First-principles data

Q: What does r²SCAN give for rhombohedral Ti₄TaV₃C₄ [R3m, rhombohedral]?
A: The a-axis length is 5.970 Å and the lattice constant c is 14.45 Å.

Task: estimate the GGA-PBEsol result for a cubic ZrRhCuIn(110) slab [F4̄3m, cubic] (6.8 Å film).
Answer: work function Φ 4.10 eV

Task: estimate the HISS result for orthorhombic RuSn₃Pb₅ [Amm2, orthorhombic].
Answer: volume 26.9 A^3/atom

Q: What does r²SCAN give for AcOCl [P4/nmm]?
A: The static dielectric constant ε0 is 13.2.